Crystal  Case  Theory  Remark  Result
amorphous InGaZnO4 of low density (5.24 g/cm³)  O atom (bonded to 3 In and 1 Ga; 3.60 Å from the defect) at interstitial H (charge -1; as a hydroxyl; nearest metals Zn at 2.4 Å, In at 2.7 Å, Zn at 2.8 Å, In at 2.9 Å and In at 2.9 Å)  LAK on r²SCAN geometries  such values missed their lab check; a learned potential made the glass; it may ionize in a larger cell; metals trap two of the electrons, and in HSE06 such forms are almost never as stable as charge +1  C_Q(¹⁷O) -2.52 MHz
amorphous In-Ga-Zn oxide (In:Ga:Zn = 3:1:1)  O atom (bonded to 2 In, 1 Ga and 1 Zn; 3.70 Å from the defect) at interstitial H (charge -1; as H on metal; nearest metals Zn at 1.7 Å, In at 1.9 Å, Zn at 2.3 Å, In at 2.7 Å and In at 3.3 Å)  HSE06 on r²SCAN geometries  such values missed their lab check; a learned potential made the glass; usually not the lowest form at this charge; includes a lasting rearrangement of the glass  C_Q(¹⁷O) 2.70 MHz
amorphous multicomponent oxide with In, Ga and Zn cations in a mole ratio of 5:1:3  O atom (bonded to 3 In; 2.97 Å from the defect) at an O vacancy (charge 0; the missing O was bonded to 2 In and 2 Zn; nearest metals Zn at 1.7 Å, Zn at 1.8 Å, In at 2.4 Å, In at 2.7 Å and Zn at 2.7 Å)  LAK on r²SCAN geometries  such values missed their lab check; a learned potential made the glass  C_Q(¹⁷O) 4.97 MHz
amorphous multicomponent oxide with In, Ga and Zn cations in a mole ratio of 5:1:6  O atom (bonded to 1 In and 3 Zn; 2.80 Å from the defect) at an O vacancy holding two H (charge 0; as two H on metals; the missing O was bonded to 1 In and 3 Zn; nearest metals Zn at 1.9 Å, Zn at 1.9 Å, In at 2.1 Å, Zn at 2.2 Å and In at 3.6 Å)  LAK on r²SCAN geometries  such values missed their lab check; a learned potential made the glass  C_Q(¹⁷O) 2.19 MHz
amorphous multicomponent oxide with In, Ga and Zn cations in a mole ratio of 1:4:1  O atom (bonded to 3 Ga; 2.84 Å from the defect) at an O vacancy (charge 0; the missing O was bonded to 1 In and 2 Ga; nearest metals Ga at 1.6 Å, Ga at 1.7 Å, In at 2.0 Å, Ga at 3.0 Å and Ga at 3.3 Å)  HSE06 on r²SCAN geometries  such values missed their lab check; a learned potential made the glass  C_Q(¹⁷O) 5.09 MHz
amorphous multicomponent oxide with In, Ga and Zn cations in a mole ratio of 1:3:2  O atom (bonded to 1 In and 2 Ga; 3.62 Å from the defect) at an O vacancy holding one H (charge +1; as H on metal; the missing O was bonded to 2 In, 1 Ga and 1 Zn; nearest metals In at 2.1 Å, In at 2.2 Å, Ga at 2.2 Å, Zn at 2.6 Å and Zn at 3.6 Å)  LAK on r²SCAN geometries  such values missed their lab check; a learned potential made the glass  C_Q(¹⁷O) 4.37 MHz
amorphous In-Ga-Zn oxide (In:Ga:Zn = 3:1:2)  O atom (bonded to 1 Ga and 3 Zn; 3.46 Å from the defect) at an O vacancy (charge +2; the missing O was bonded to 1 In, 1 Ga and 2 Zn; nearest metals Zn at 2.6 Å, Zn at 2.9 Å, Ga at 3.1 Å, In at 3.1 Å and In at 3.4 Å)  HSE06 on r²SCAN geometries  such values missed their lab check; a learned potential made the glass; includes a lasting rearrangement of the glass  C_Q(¹⁷O) 3.60 MHz
amorphous multicomponent oxide with In, Ga and Zn cations in a mole ratio of 1:2:1  O atom (bonded to 1 In, 1 Ga and 1 Zn; 2.85 Å from the defect) at interstitial H (charge -1; as H on metal; nearest metals Ga at 1.7 Å, Zn at 1.7 Å, Ga at 2.5 Å, Zn at 2.7 Å and Ga at 3.0 Å)  HSE06 on r²SCAN geometries  such values missed their lab check; a learned potential made the glass; usually not the lowest form at this charge; includes a lasting rearrangement of the glass  C_Q(¹⁷O) 6.13 MHz
amorphous In-Zn oxide (In:Zn = 1:1)  O atom (bonded to 1 In and 3 Zn; 2.90 Å from the defect) at an O vacancy holding one H (charge +1; as H on metal; the missing O was bonded to 1 In and 3 Zn; nearest metals Zn at 1.9 Å, In at 1.9 Å, Zn at 2.1 Å, Zn at 2.6 Å and Zn at 3.3 Å)  HSE06 on r²SCAN geometries  such values missed their lab check; a learned potential made the glass; the sign means little, as η is near 1  C_Q(¹⁷O) 2.13 MHz
amorphous In-Ga-Zn oxide (In:Ga:Zn = 4:1:1)  O atom (bonded to 3 In; 3.35 Å from the defect) at an O vacancy holding one H (charge -1; as H on metal; the missing O was bonded to 3 In and 1 Ga; nearest metals In at 1.6 Å, In at 1.7 Å, In at 2.5 Å, In at 3.3 Å and In at 3.4 Å)  HSE06 on r²SCAN geometries  such values missed their lab check; a learned potential made the glass; it may ionize in a larger cell; metals trap two of the electrons, and in HSE06 such forms are almost never as stable as charge +1  C_Q(¹⁷O) 5.56 MHz
a-InZnO (In:Zn = 5:1)  O atom (bonded to 3 In; 2.75 Å from the defect) at interstitial H (charge +1; as a hydroxyl; nearest metals In at 2.4 Å, In at 2.5 Å, In at 2.6 Å, In at 2.8 Å and In at 3.3 Å)  DFT (r2SCAN)  such values missed their lab check; a learned potential made the glass  C_Q(¹⁷O) 5.29 MHz; asymmetry parameter η of the electric field gradient tensor 0.33
a-InZnO (In:Zn = 2:1)  O atom (bonded to 4 In; 3.16 Å from the defect) at an O vacancy holding one H (charge +1; as H on metal; the missing O was bonded to 3 In; nearest metals In at 2.0 Å, In at 2.1 Å, In at 2.8 Å, In at 3.3 Å and In at 3.7 Å)  HSE06 on r²SCAN geometries  such values missed their lab check; a learned potential made the glass  C_Q(¹⁷O) -2.30 MHz
amorphous In-Zn oxide (In:Zn = 1:5)  O atom (bonded to 1 In and 3 Zn; to 4 Zn without the defect; 3.00 Å from the defect) at interstitial H (charge -1; as a hydroxyl; nearest metals Zn at 2.4 Å, Zn at 2.5 Å, Zn at 2.5 Å, Zn at 2.6 Å and Zn at 2.7 Å)  HSE06 on r²SCAN geometries  such values missed their lab check; a learned potential made the glass; metals trap two of the electrons, and in HSE06 such forms are almost never as stable as charge +1; includes a lasting rearrangement of the glass  C_Q(¹⁷O) -1.17 MHz
amorphous In-Ga-Zn oxide (In:Ga:Zn = 1:1:2)  O atom (bonded to 1 In, 1 Ga and 2 Zn; 3.03 Å from the defect) at interstitial H (charge -1; as H on metal; nearest metals Zn at 1.7 Å, In at 1.9 Å, Zn at 2.7 Å, Ga at 2.9 Å and Zn at 3.4 Å)  LAK on r²SCAN geometries  such values missed their lab check; a learned potential made the glass; usually not the lowest form at this charge; includes a lasting rearrangement of the glass  C_Q(¹⁷O) -3.83 MHz
a-GaZnO (Ga:Zn = 1:5)  O atom (bonded to 4 Zn; 3.99 Å from the defect) at interstitial H (charge -1; as a hydroxyl; nearest metals Zn at 2.4 Å, Zn at 2.4 Å, Zn at 2.6 Å, Zn at 2.6 Å and Zn at 3.3 Å)  HSE06 on r²SCAN geometries  such values missed their lab check; a learned potential made the glass; it may ionize in a larger cell; metals trap two of the electrons, and in HSE06 such forms are almost never as stable as charge +1; includes a lasting rearrangement of the glass  C_Q(¹⁷O) 3.01 MHz
amorphous multicomponent oxide with In, Ga and Zn cations in a mole ratio of 3:2:1  O atom (bonded to 3 Ga; 2.90 Å from the defect) at an O vacancy (charge +2; the missing O was bonded to 2 In and 1 Ga; nearest metals In at 2.0 Å, In at 2.4 Å, Ga at 2.6 Å, Ga at 3.0 Å and Ga at 3.4 Å)  LAK on r²SCAN geometries  such values missed their lab check; a learned potential made the glass  C_Q(¹⁷O) 4.13 MHz
amorphous Ga-Zn oxide (Ga:Zn = 5:1)  O atom (bonded to 2 Ga and 1 Zn at 1.84 to 2.03 Å) (the lower in coupling of 2 such), defect-free, quenched sample 2  LAK on r²SCAN geometries  such values missed their lab check; a learned potential made the glass; the sign means little, as η is near 1  C_Q(¹⁷O) -5.15 MHz
amorphous multicomponent oxide with In, Ga and Zn cations in a mole ratio of 4:2:3  O atom (bonded to 4 In; 2.52 Å from the defect) at interstitial H (charge -1; as H on metal; nearest metals In at 1.9 Å, In at 1.9 Å, Ga at 2.8 Å, Ga at 2.9 Å and In at 3.2 Å)  HSE06 on r²SCAN geometries  such values missed their lab check; a learned potential made the glass; usually not the lowest form at this charge  C_Q(¹⁷O) -1.98 MHz
a-InZnO (In:Zn = 1:2)  O atom (bonded to 2 In and 2 Zn; 2.73 Å from the defect) at an O vacancy (charge 0; the missing O was bonded to 2 In and 2 Zn; nearest metals Zn at 1.7 Å, In at 1.8 Å, In at 2.1 Å, Zn at 2.9 Å and Zn at 3.5 Å)  HSE06 on r²SCAN geometries  such values missed their lab check; a learned potential made the glass; it may ionize in a larger cell  C_Q(¹⁷O) 1.82 MHz
amorphous multicomponent oxide with In, Ga and Zn cations in a mole ratio of 2:2:1  O atom (bonded to 2 In and 1 Ga; 3.64 Å from the defect) at interstitial H (charge +1; as a hydroxyl; nearest metals Zn at 2.4 Å, In at 2.6 Å, In at 2.7 Å, Zn at 2.8 Å and Ga at 2.9 Å)  DFT (r2SCAN)  such values missed their lab check; a learned potential made the glass  C_Q(¹⁷O) 3.96 MHz; asymmetry parameter η of the electric field gradient tensor 0.76
a-GaZnO (Ga:Zn = 1:1)  O atom (bonded to 2 Ga and 1 Zn; to 1 Ga and 2 Zn without the defect; 3.46 Å from the defect) at an O vacancy (charge +2; the missing O was bonded to 1 Ga and 3 Zn; nearest metals Ga at 2.5 Å, Zn at 2.6 Å, Zn at 2.7 Å, Zn at 2.8 Å and Ga at 3.6 Å)  LAK on r²SCAN geometries  such values missed their lab check; a learned potential made the glass; includes a lasting rearrangement of the glass  C_Q(¹⁷O) -4.61 MHz
amorphous multicomponent oxide with In, Ga and Zn cations in a mole ratio of 10:1:1  O atom (bonded to 3 In and 1 Zn at 2.05 to 2.22 Å), defect-free, melt-quenched sample 2  LAK on r²SCAN geometries  such values missed their lab check; a learned potential made the glass  C_Q(¹⁷O) -2.23 MHz
amorphous-phase Ga₂O₃  O atom (bonded to 3 Ga; 3.45 Å from the defect) at interstitial H (charge -1; as H on metal; nearest metals Ga at 1.5 Å, Ga at 3.0 Å, Ga at 3.1 Å, Ga at 3.1 Å and Ga at 3.2 Å)  DFT (r2SCAN)  such values missed their lab check; a learned potential made the glass; usually not the lowest form at this charge  C_Q(¹⁷O) 6.43 MHz; asymmetry parameter η of the electric field gradient tensor 0.39
amorphous multicomponent oxide with In, Ga and Zn cations in a mole ratio of 2:1:3  O atom (bonded to 2 In and 1 Ga; 2.88 Å from the defect) at an O vacancy holding one H (charge -1; as H on metal; the missing O was bonded to 2 In, 1 Ga and 1 Zn; nearest metals In at 2.1 Å, Zn at 2.1 Å, Ga at 2.1 Å, In at 2.2 Å and Zn at 3.3 Å)  DFT (r2SCAN)  such values missed their lab check; a learned potential made the glass; metals trap two of the electrons, and in HSE06 such forms are almost never as stable as charge +1; includes a lasting rearrangement of the glass  C_Q(¹⁷O) -5.32 MHz; asymmetry parameter η of the electric field gradient tensor 0.78